{"compound": "Rh3Pb2S2", "space_group": "R-3m", "method": "DFT-PBEsol", "heat of formation [eV/atom]": -0.41}